Computed values

- W2RbO6 (Fm-3m), neutral tungsten self-interstitial, 36-atom supercell: PBEsol maximum atomic displacement in the host lattice 0.151 angstrom
- GeSiCSn (Pm), neutral Si interstitial, 24-atom cell: r2SCAN maximum atomic displacement in the host lattice 0.498 angstrom
- α-bismuth, neutral interstitial hydrogen atom, 32-atom supercell: PBE maximum atomic displacement in the host lattice 0.239 angstrom
- MnP-type FeP (Pnma), neutral C interstitial, 32-atom cell: PBEsol maximum atomic displacement in the host lattice 0.418 angstrom
- SnSiGe2 (P3m1), neutral silicon self-interstitial, 36-atom supercell: PBEsol maximum atomic displacement in the host lattice 2.498 angstrom
- C14 MoBe2 (P63/mmc), neutral molybdenum vacancy defect, 36-atom supercell: PBEsol maximum atomic displacement in the host lattice 0.103 angstrom
- CdHg2ZnS4 (Amm2), neutral Cu interstitial, 32-atom cell: PBEsol maximum atomic displacement in the host lattice 1.008 angstrom
- Zn2MgS2Se (P3m1), neutral magnesium self-interstitial, 24-atom supercell, +1.5% in-plane biaxial strain, (0001)-oriented in the ordered crystal's frame: PBE maximum atomic displacement in the host lattice 2.504 angstrom